Computed values

Formula; System; Theory; Remark; Result
gaseous Ni(O2CH)2; name: bis(formato)nickel; G0W0@ωB97X-D3(BJ)//ωB97X-D3(BJ); "not checked against measurements; a ground state's spin is unsure"; "electron binding energy of occupied level 19, numbered downward from the highest with degenerate levels taken together 16.9 eV; electron binding energy of occupied level 20, numbered downward from the highest with degenerate levels taken together 17.1 eV; electron binding energy of occupied level 21, numbered downward from the highest with degenerate levels taken together 17.4 eV; electron binding energy of occupied level 22, numbered downward from the highest with degenerate levels taken together 17.5 eV; electron binding energy of occupied level 23, numbered downward from the highest with degenerate levels taken together 17.6 eV; electron binding energy of occupied level 24, numbered downward from the highest with degenerate levels taken together 20.8 eV"
gaseous VH(vinyl)3; name: hydridotrivinylvanadium; G0W0@ωB97X-D3(BJ)//ωB97X-D3(BJ); not checked against measurements; "electron binding energy of occupied level 19, numbered downward from the highest with degenerate levels taken together 19.2 eV; electron binding energy of occupied level 20, numbered downward from the highest with degenerate levels taken together 23.2 eV; electron binding energy of occupied level 21, numbered downward from the highest with degenerate levels taken together 24.6 eV"
gaseous NiCl2(NMe3); name: dichloro(trimethylamine)nickel; G0W0@ωB97X-D3(BJ)//ωB97X-D3(BJ); not checked against measurements; "electron binding energy of occupied level 19, numbered downward from the highest with degenerate levels taken together 14.1 eV; electron binding energy of occupied level 20, numbered downward from the highest with degenerate levels taken together 14.4 eV; electron binding energy of occupied level 21, numbered downward from the highest with degenerate levels taken together 14.7 eV; electron binding energy of occupied level 22, numbered downward from the highest with degenerate levels taken together 14.7 eV; electron binding energy of occupied level 23, numbered downward from the highest with degenerate levels taken together 15.0 eV; electron binding energy of occupied level 24, numbered downward from the highest with degenerate levels taken together 15.2 eV"